Simulation summary

Nb3Ru4Ag in I4/mmm, on the lattice of Nb3Ru4Cu by HSE06 hybrid DFT → calculated E_gap 0.00 eV
MnRuSn4 in I422 by PBEsol+DMFT → calculated E_gap 0.00 eV
PdPtFeTa in I-4m2, under biaxial strain of -2% in the (001) plane by r2SCAN meta-GGA → calculated E_gap 0.00 eV
ordered Ga0.875Al0.125S in P3m1 by rVV10 → calculated E_gap 1.21 eV